DFT results

Calculations on Zn₃MgO₂S₂ (Pmm2, #25) with DFT (PBEsol) (remark: doubtful) yield a hole effective mass m_h* harmonically averaged over directions of 0.583 m_0. Calculations on Mg3HgS3Se (Cm) with DFT-LDA yield a hole effective mass m_h* harmonically averaged over directions of 0.935 m_0. With r2SCAN meta-GGA, we obtain for Li₃Fr₂I₄Br (C2/m, #12) a hole effective mass m_h* harmonically averaged over directions of 1.260 m_0, a highest zone-center phonon frequency of the computed cell of 314.5 1/cm and a ΔH_mix relative to Fr₂Li₃I₅ (C2/m) and Fr₂Li₃Br₅ (C2/m) of -7.055 meV/atom. Calculations on Sn3Si2Ge (Imm2) with r2SCAN meta-GGA yield a hole effective mass m_h* harmonically averaged over directions of 0.073 m_0. Calculations on Al₄InSb₄P (Cm, #8) with DFT (PBEsol) (remark: doubtful) yield a hole effective mass m_h* harmonically averaged over directions of 0.175 m_0. Calculations on SrAl2P2 (R-3m) with r²SCAN+SOC yield a hole effective mass m_h* harmonically averaged over directions of 0.216 m_0. With MN15-L, we obtain for ZnHgSe₂ (Pmc2₁, #26) a hole effective mass m_h* harmonically averaged over directions of 0.189 m_0. With DFT (PBEsol), we obtain for AlGa₂As₃ (P31m, #157) a hole effective mass m_h* harmonically averaged over directions of 0.141 m_0, a G_Hill of 40.89 GPa, an isotropic Young's modulus in the Voigt–Reuss–Hill (VRH) scheme of 102.8 GPa, an elastic stiffness coefficient c11 of 130.4 GPa and an elastic stiffness coefficient c12 of 46.66 GPa.